Task: estimate the r²SCAN+rVV10 result for C5H3NI2 (#42).
Answer: electron mass parallel to the b-axis 0.59 m_0, electron effective mass along [001] 0.80 m_0 and electron effective mass along a 3.0 m_0

Q: What does r2SCAN give for Cu5Au4Al (#2)?
A: The partial DOS of Cu 3d states at EF per eV and Cu atom is 0.10, the partial DOS of Au 5d states at EF per eV and Au atom is 0.094 and the partial DOS of Al 3p states at EF per eV and Al atom is 0.48.

Task: estimate the r²SCAN+rVV10 result for V2TeSe3 (Pm).
Answer: elastic stiffness constant C11 105 GPa, elastic stiffness constant C12 31.6 GPa, elastic stiffness constant C13 22.4 GPa, elastic stiffness constant C22 121 GPa, elastic stiffness constant C23 22.9 GPa and elastic stiffness constant C33 38.6 GPa

Task: estimate the r2SCAN result for LaRhPtIn2 (#129).
Answer: interband part of Im ε(ω) at a photon energy of 3 eV 10 and interband part of Im ε(ω) at a photon energy of 5 eV 5.3

Q: What does r2SCAN give for Ag(BF4)F (#15)?
A: The Ag 4d PDOS per atom integrated over occupied states is 9.3, the occupied Ag 4d band center relative to the valence band maximum is -1.97 eV, the B 2p PDOS per atom integrated over occupied states is 0.8, the occupied B 2p band center relative to the valence band maximum is -5.76 eV, the F 2p PDOS per atom integrated over occupied states is 5.6 and the occupied F 2p band center relative to the valence band maximum is -3.39 eV.

Task: estimate the r2SCAN result for BaZn3As3 (Pm-3n) (remark: metallic, and in good metals electrons carry most of the heat).
Answer: ratio of bulk modulus to shear modulus 7.16, longitudinal sound velocity vL 3.55 km/s, speed of sound (transverse waves) 1.22 km/s, average sound velocity 1.38 km/s, θD 143 K and minimal lattice thermal conductivity (k_min) 0.40 W/(m·K)

Q: What does r²SCAN+U give for Ni2FeSbO6 (#146)?
A: The V/N is 10 A^3/atom.

Q: What does r²SCAN+rVV10 shifted to the HSE06 gap give for Na2CeTbSe4 (#10)?
A: The refractive index at 589 nm normal to the ab plane is 2.17, the index of refraction along b at a wavelength of 589 nm is 2.30 and the refractive index for 589 nm light polarised parallel to the a-axis is 2.30.